{"formula": "BSi2P", "sg": "I-42d", "xc": "HSE12", "V/N [A^3/atom]": 15.0}
{"formula": "zinc-blende BeTe", "case": "-2.25% uniaxial strain along [110], other dimensions held", "xc": "PBEsol+D3(BJ)+SOC", "calculated direct band gap [eV]": 3.035, "observed": "unstrained BeTe (F-43m): smallest direct gap = 4.1 eV (298 K)"}
{"formula": "InPbSb2", "sg": "#166", "xc": "HISS", "calculated band gap Eg [eV]": 0.00}
{"formula": "Pb2Sn2Se2TeS", "sg": "#25", "xc": "DFT-r2SCAN", "V/N [A^3/atom]": 29.4}
{"formula": "Cs2Rb2AuBr3", "sg": "#65", "xc": "DFT-PBEsol", "compression modulus [GPa]": 12}
{"formula": "chalcopyrite CuBSe2", "sg": "#122", "case": "+1.5% biaxial strain in the (001) plane", "xc": "HSE12", "calculated direct band gap [eV]": 2.612}
{"formula": "ZrSn2SSe5", "sg": "#156", "xc": "MS-PBEl", "remark": "doubtful: it includes the strain energy of another functional's geometry", "enthalpy of formation [eV/atom]": -0.69}
{"formula": "TiNi4Pt", "sg": "#216", "xc": "SevenNet-l3i5 (machine-learned potential)", "lowest zone-center optical phonon frequency (negative if imaginary) [1/cm]": 84.14}
{"formula": "In5AlAs3Bi3", "sg": "#156", "xc": "PET-MAD-S 1.6 (machine-learned potential)", "remark": "without LO-TO splitting", "highest phonon wavenumber at q = 0 (without LO–TO splitting) [1/cm]": 335}
{"formula": "NbWV4", "sg": "F-43m", "case": "on the lattice of MnWV4", "xc": "AM05", "mean density of states in a window of roughly ±0.2 eV centred on EF [states/eV per atom]": 0.496}
{"formula": "CaMg2Te3", "sg": "P-3m1", "xc": "DFT-PBEsol", "enthalpy of formation [eV/atom]": -1.10}
{"formula": "PtNiGe2Si2", "sg": "#166", "case": "+1.2% uniaxial strain along [0001]", "xc": "DFT-PBEsol", "lowest zone-center optical phonon frequency (negative if imaginary) [1/cm]": 57.37}
{"formula": "RuPt2RhAl2", "sg": "P-4m2", "xc": "DFT-HSE06", "mean density of states in a window of roughly ±0.2 eV centred on EF [states/eV per atom]": 0.657}
{"formula": "Li2HgI4", "sg": "#121", "case": "at 0.5 GPa", "xc": "HISS", "calculated band gap Eg [eV]": 3.41}
{"formula": "Mg2AlBiO6", "sg": "#146", "xc": "AM05", "calculated band gap Eg [eV]": 1.71}
{"formula": "SrIn2I4", "sg": "#12", "case": "at 1 GPa", "xc": "r2SCAN+SOC", "calculated band gap Eg [eV]": 2.39}